V4SSe6Te (Cm) | rev-vdW-DF2 | magnetic moment 0.29 μB per atom
MoSbBi (C2/m) | rev-vdW-DF2 (remark: doubtful: it relaxed to a cell whose proportions differ from the given one's by over 8%) | N(E) within ~0.2 eV of EF 0.559 states/eV per atom
cubic Ir4N (Pm-3m) | DFT-PBEsol (remark: doubtful: two programs disagree under PBEsol) | polycrystalline shear modulus in the Voigt-Reuss-Hill approximation 74.85 GPa | E_VRH 209.2 GPa | c11 531.5 GPa | c12 244.1 GPa | isotropic Poisson ratio (VRH) 0.397 | isotropic aggregate VP 4.706 km s⁻¹
Ti2TaMn3 (P4/mmm) | DFT-r2SCAN (remark: doubtful: the cells may be in different spin or electronic states, so their differences needn't come from the stated change) | N(E) within ~0.2 eV of EF 0.838 states/eV per atom
monoclinic LaYTa2O8 (C2) | MACE-MPA-0 (machine-learned potential) | compression modulus 138 GPa
CaAl2Te4 (P-42m) | PET-OMAD-S (machine-learned potential) | c44 1.96 GPa | isotropic Poisson ratio (VRH) 0.402
triclinic C4H12F4O2Se2Sn2 (P-1), ε_[100] = +2.4%, uniaxial | r2SCAN+D3(BJ)-ATM | electron effective mass m* 1.76 m0
orthorhombic CsNaBi3 (Fmmm) | DFT-PBEsol | theoretical band gap Eg 0.00 eV
tetragonal Mg3SnSe4 (I-42m) | DFT-r2SCAN | mean atomic volume 28.9 Å3/atom
monoclinic Cd3Pb2Se3TeS (Cm) | DFT (LDA) (remark: doubtful: it includes the strain energy of another functional's geometry) | formation energy from the elements -0.37 eV/atom
cubic NbIrPb (F-43m) | PET-OMat-S (machine-learned potential) | polycrystalline shear modulus in the Voigt-Reuss-Hill approximation 55.89 GPa | E_VRH 150.1 GPa | c11 235.5 GPa | c12 121.0 GPa | c44 55.01 GPa | isotropic Poisson ratio (VRH) 0.343
monoclinic Au2CdSiS3Se (Cm) | r2SCANh | median energy of optical transitions 5.772 eV
tetragonal Rb2HfClBr5 (I4mm) | rev-vdW-DF2 (remark: doubtful) | electron effective mass m* 1.26 m0
1T-PtSe2 (P-3m1), -0.5% uniaxial strain along [11-20] | MN12-L | N(E) within ~0.2 eV of EF 0.054 states/eV per atom
trigonal InAl5N5Sb (P3m1) | PET-MAD-S 1.6 (machine-learned potential) (remark: doubtful: it includes the strain energy of another functional's geometry) | formation energy from the elements -1.25 eV/atom
orthorhombic SnPb2STe2 (Imm2) | PET-OMat-S (machine-learned potential) | mean atomic volume 31.9 Å3/atom